ZrTiTe4 in P2/m, no. 10 | r2SCAN+D3(BJ) (remark: doubtful) | density of states within about 0.4 eV of the Fermi level 0.360 states/eV per atom
Mg11SbZn6S18 in P1, no. 1 | PBEsol | largest spin moment on one atom 0.295 μB